{"compound": "gaseous ScH(OiPr)2", "system": "name: hydridodiisopropoxoscandium", "method": "ωB97M-V//ωB97X-D3(BJ)", "Sc 3d contribution to the orbital occupied by the extra electron at the optimized anion geometry [%]": 38, "Sc 4s contribution to the orbital occupied by the extra electron at the optimized anion geometry [%]": 31, "proportion of the additional electron's orbital in the relaxed negative ion not described by the free atoms' occupied shells [%]": 27, "root-mean-square radius of the excess electron's orbital at the optimized anion geometry [Å]": 2.3}